Simulation summary

Compound; Symmetry; Case; measured; Theory; Bulk modulus B [GPa]
monoclinic CuSnCl3; Pm, #6; -; -; MACE-MPA-0 (machine-learned potential); 9
tetragonal CdCo2AsP; I4mm, #107; -; -; MACE-MPA-0 (machine-learned potential); 117
InAl3SbAs3; P1; -; -; PBEsol; 63
rhombohedral BaPbF6; R-3, #148; -; -; PET-MAD-S 1.6+D3(BJ) (machine-learned potential); 45
tetragonal CuAlBr4; I-4, #82; lattice fixed to that of CuGaBr4; -; r2SCAN; 10
rhombohedral MgScAlHfO6; R3, #146; -; -; MACE-MPA-0 (machine-learned potential); 167
Y5CSe4; I4/m; -; -; SevenNet-0 (machine-learned potential); 73
Ta5Sn2C3; R-3m; -; -; PET-OMat-S (machine-learned potential); 184
tetragonal TiNbBi; P4/nmm, #129; -; -; HSE06; 138
orthorhombic ZnSiSbAs; I212121, #24; -; -; PET-MAD-S 1.6 (machine-learned potential); 60
monoclinic Fe2Al3Ga; C2, #5; lattice fixed to that of Ru2Al3Ga; -; PET-OMat-S (machine-learned potential); 71
tetragonal Ba2VO4; I4/mmm, #139; -; -; PBEsol; 116
orthorhombic Mg3HfTi2Cu6; Cmmm, #65; -; -; MACE-MPA-0 (machine-learned potential); 83
L10 FeAu; -; -; -; EAM (force field); 158
Zr3MoCN3; P4/mmm; -; -; PBEsol; 280
PtTeSe4; C2/m; -; -; rVV10; 37
CrHf2NbN4; C2/m; -; -; MACE-MPA-0 (machine-learned potential); 211
tetragonal Gd2Ag2In; P4/mbm, #127; -; -; HSE06; 66
cubic DyLi2Pb; Fm-3m, #225; -; -; MACE-MPA-0 (machine-learned potential); 26
trigonal Zr3TiAs4; P3m1, #156; -; -; PBEsol; 129
tetragonal YAuZn2Ge; I4mm, #107; -; -; r2SCAN; 99
rock salt SrO; Fm-3m, #225; -; bulk modulus = 90.6 GPa (isothermal, powder XRD compression); rev-vdW-DF2; 91
monoclinic Rh2NiSe6; C2/m, #12; -; -; PET-OMat-S (machine-learned potential); 83
TaNi7; P-6m2; -; -; MACE-MPA-0 (machine-learned potential); 204